## clean Ru(0001) surface, inhibitor layer of CF3COOH (bound by CF3COOH → C2O2F3* + ½ H2), 1.57 nm² surface unit cell
r2SCAN+rVV10 results
remark: this method missed its lab check on layers' densities and losses
coverage-dependent reaction energy per added molecule (4.4 to 5.1 molecules per nm²): -1.57 eV
coverage-dependent reaction energy per added molecule (5.1 to 5.7 molecules per nm²): -1.62 eV
coverage-dependent reaction energy per added molecule (5.7 to 6.3 molecules per nm²): -0.92 eV
coverage-dependent reaction energy per added molecule (6.3 to 7 molecules per nm²): 0.60 eV

## amorphous HfO2 with 6.7×10¹⁴ OH/cm², inhibitor layer of bis(dimethylamino)dimethylsilane (bound by SiMe2(NMe2)2 + H* → SiC4H12N* + C2H7N), 1.19 nm² surface unit cell
optB88-vdW//r2SCAN+rVV10 results
remark: r2SCAN+rVV10 missed its lab check on layers' densities and losses; one patch of a glass that a learned potential made; sensitive to the site
coverage-dependent reaction energy per added molecule (0 to 0.8 molecules per nm²): -1.40 eV

## clean W(110) surface, inhibitor layer of butanethiol (bound by BuSH → C4H9* + S* + ½ H2), 1.48 nm² surface unit cell
optB88-vdW//r2SCAN+rVV10 results
remark: r2SCAN+rVV10 missed its lab check on layers' densities and losses; its electronic state is in doubt; the first product reacted further; this form may be reached only by further steps
coverage-dependent reaction energy per added molecule (2.7 to 3.4 molecules per nm²): -2.50 eV

## bare Cu(111) surface, ordered monolayer of the alkyne C8H6 (R-C≡CH → RCC* + ½ H2, R = phenyl)
rev-vdW-DF2 results
remark: not checked against measurements; a small difference, which magnifies errors
differential reaction energy per molecule from 3.64 to 4.55 molecules/nm² (negative = favorable): -1.1 eV
differential reaction energy per molecule from 4.55 to 5.21 molecules/nm² (negative = favorable): -0.4 eV

## bare TiN(100), ordered monolayer of the phosphonic acid C18H39O3P (R-PO(OH)2 → RPO3* + H2, R = octadecyl)
r2SCAN+rVV10 on rev-vdW-DF2 geometries results
remark: not checked against measurements; a small difference, which magnifies errors
differential reaction energy per molecule from 3.20 to 3.74 molecules/nm² (negative = favorable): -2.6 eV

## methylated amorphous SiO2 (a model of SiOCH), with 2.8 Si-CH3 and 1.4 OH per nm², inhibitor layer of butyl(dimethylamino)dimethylsilane (bound by SiMe2(nBu)(NMe2) + H* → SiC6H15* + C2H7N), 1.45 nm² cell
r2SCAN+rVV10 results
remark: this method missed its lab check on layers' densities and losses; another form might fill its gaps; one patch of a glass that a learned potential made; the slab may have a lower form
coverage-dependent reaction energy per added molecule (0 to 0.7 molecules per nm²): -1.28 eV
coverage-dependent reaction energy per added molecule (0.7 to 1.4 molecules per nm²): 0.18 eV

## clean Mo(110) surface, inhibitor layer of 1,3-diisopropylimidazol-2-ylidene (bound by IiPr → C9H15N2* + ½ H2), 1.54 nm² surface unit cell
RPBE//r2SCAN+rVV10 results
remark: r2SCAN+rVV10 missed its lab check on layers' densities and losses; its electronic state is in doubt
coverage-dependent reaction energy per added molecule (2 to 2.6 molecules per nm²): 3.03 eV

## amorphous Al2O3 with 7.2×10¹⁴ OH/cm², inhibitor layer of ethanethiol (bound by EtSH + OH* → C2H5S* + H2O), 1.11 nm² surface unit cell
ωB97M-V//r2SCAN+rVV10 results
remark: r2SCAN+rVV10 missed its lab check on layers' densities and losses; one patch of a glass that a learned potential made; the full layer is unfavourable at 200 °C and 100 Pa; the slab has a lower form
coverage-dependent reaction energy per added molecule (3.6 to 4.5 molecules per nm²): 0.32 eV
coverage-dependent reaction energy per added molecule (4.5 to 5.4 molecules per nm²): 0.68 eV

## bare wurtzite ZnO(10-10), ordered monolayer of the thiol C8H18S (R-SH → RS* + H*, R = octyl, H* on a surface anion)
r2SCAN+rVV10 on rev-vdW-DF2 geometries results
remark: not checked against measurements; a small difference, which magnifies errors
differential reaction energy per molecule from 2.98 to 3.98 molecules/nm² (negative = favorable): -2.3 eV
differential reaction energy per molecule from 3.98 to 4.47 molecules/nm² (negative = favorable): -1.8 eV

## bare Cu2O(111), ordered monolayer of the carboxylic acid C13H26O2 (R-COOH → RCOO* + H*, R = dodecyl, H* on a surface anion)
r2SCAN+rVV10 on rev-vdW-DF2 geometries results
remark: not checked against measurements; a non-stoichiometric surface may be more stable; a small difference, which magnifies errors; at one density or more, not every molecule is bonded to the surface; at one density or more, protons moved, so the layer isn't quite the equation's product; at one density or more, includes a rearrangement of the surface
differential reaction energy per molecule from 3.23 to 4.84 molecules/nm² (negative = favorable): -2.1 eV

## pristine C54-TiSi2(001), inhibitor layer of 3-hexyne (bound by hexyne → C6H9* + H*), 1.57 nm² surface unit cell
rev-vdW-DF2//r2SCAN+rVV10 results
remark: r2SCAN+rVV10 missed its lab check on layers' densities and losses; the slab has a lower form
coverage-dependent reaction energy per added molecule (0 to 0.6 molecules per nm²): -2.52 eV
coverage-dependent reaction energy per added molecule (0.6 to 1.3 molecules per nm²): -2.24 eV
coverage-dependent reaction energy per added molecule (1.3 to 1.9 molecules per nm²): -2.05 eV
coverage-dependent reaction energy per added molecule (1.9 to 2.6 molecules per nm²): -2.20 eV
coverage-dependent reaction energy per added molecule (2.6 to 3.2 molecules per nm²): -0.11 eV